{"compound": "Al7GaN8", "space_group": "Cm", "system": "Au incorporated on the Ga sublattice, ordered phase of the alloy", "method": "r2SCAN meta-GGA", "shortest Au–N separation, defect charge +2 [angstrom]": 2.07, "Au off-site displacement, q = +2 [angstrom]": 0.05, "shortest Au–N separation, defect charge +1 [angstrom]": 2.12, "Au off-site displacement, q = +1 [angstrom]": 0.01, "shortest Au–N separation, defect charge 0 [angstrom]": 2.12, "Au off-site displacement, q = 0 [angstrom]": 0.13}